W randomly substituted for Rh in cubic rhodium metal [Fm-3m] (defect-to-lattice-site ratio 5.8:100) was studied in LDA on PBEsol geometries, where its density of states at the Fermi level equals 1.1 states/(eV atom).